Simulation summary

the learned potential PET-MAD, at its own relaxed structure and not DFT's predicts that PdBr4Cl2 (Ibam) has an atomic volume predicted by a machine-learning interatomic potential of 40.22 Å3/atom.